Computed values

At the r2SCAN level, Hf at the coincidence interface of Mo(110) with N-terminated TiN(111) (one solute atom per 0.98 nm², matched at 14:13 surface cells, rotated by 0.8°, TiN strained by 0.2% and -2.7%) (remark: not checked against measurements; an idealized interface, with no sites tried inside the TiN) shows an E_seg at the most favorable segregation site, relative to a substitutional site in bulk Mo (negative if bound) of -1.50 eV.
At the r2SCAN level, As at the Σ11 (332)[1-10] STGB in bcc Mo (solute swapped for a Mo atom 2.5 Å from the plane of the boundary, one per 0.93 nm² of boundary area) (remark: this method missed its lab check) shows an E_seg relative to a substitutional site in bulk Mo (negative if bound) of -0.41 eV.
According to r2SCAN, ruthenium at the coincidence-lattice interface of molybdenum (110) with the nitrogen-terminated (0001) face of WC-type TaN (solute substitution for Mo at a distance of 3.1 Å from the interface plane, one solute per 1.05 nm², 15:14 surface-cell coincidence, 0.4° rotation, strain on TaN 1.4% and -0.7%) (remark: not checked against measurements; an idealized interface, with no sites tried inside the TaN) has an E_seg relative to a substitutional site in bulk Mo (negative if bound) of -0.48 eV.
According to RPBE, silver at the coincidence-lattice interface between Mo(110) and the Si-terminated (111) face of cubic 3C-SiC (solute coverage 1 atom per 0.84 nm², 6:5 coincidence cell, 19.5° rotation, SiC strained 2.3% and 0.2%) (remark: not checked against measurements; an idealized interface, with no sites tried inside the SiC) has an E_seg at the most favorable segregation site, relative to a substitutional site in bulk Mo (negative if bound) of -0.81 eV.
According to r2SCAN, hafnium at the coincidence-lattice interface between the (110) face of Mo and the (0001) face of Ru (on the most compressed Mo site, 1 solute/1.05 nm², 15:16 surface cells, twisted by 24.7°, Ru strained by 3% and 0.9% in plane) (remark: not checked against measurements; an idealized interface, with no sites tried inside the Ru) has an E_seg relative to a substitutional site in bulk Mo (negative if bound) of -0.10 eV.
At the r2SCAN level, Y at the Mo/α-Al2O3 coincidence phase boundary, (110) plane of Mo against the Al-terminated (0001) plane of α-Al2O3 (solute at the most compressed of the Mo sites, 0.77 nm² of interface per solute, matching 11:4 surface unit cells, rotated 7.1°, Al2O3 at 2.4% and -3.9% strain) (remark: not checked against measurements; an idealized interface, with no sites tried inside the Al2O3; the cell's two interfaces act on each other across the thin layer) shows an E_seg relative to a substitutional site in bulk Mo (negative if bound) of -1.34 eV.
At the r²SCAN+rVV10 level, Cu solute at the Mo(110)∥BLG coincidence-lattice interface (solute on the most compressed Mo site, 1.12 nm² per solute atom, 16:22 surface-cell match, 6.2° rotation, graphene strain -0.1% and -2.6%) (remark: not checked against measurements; an idealized interface, with no sites tried inside the graphene) shows an E_seg relative to a substitutional site in bulk Mo (negative if bound) of -0.60 eV.